Computed values

We ran DFT (LDA) on B2NP in Pmn21 (+3.6% shear strain between [100] and [010]) (remark: doubtful: so small a gap may close between the k-points) and found that its calculated energy band gap is 0.0 eV. When Rb2VMnF6 in Fm-3m, cubic is calculated with MACE-MPA-0 (machine-learned potential), the modulus of rigidity (Hill average) is 32.65 GPa, the polycrystalline Young's modulus (Hill) is 81.80 GPa, the elastic stiffness c11 is 99.16 GPa, the elastic stiffness c12 is 33.10 GPa, the elastic stiffness c44 is 32.40 GPa and the VRH Poisson's ratio is 0.253. When LaTi3 in P-6m2, hexagonal is calculated with HSEsol, the calculated energy band gap is 0.0 eV. When Fe2Ga2S5 in P-3m1 (+2.4% uniaxial strain along [11-20], other dimensions held) is calculated with r²SCAN+rVV10 (remark: not the ground state; without LO-TO splitting), the highest Γ-point phonon frequency is 435 cm⁻¹.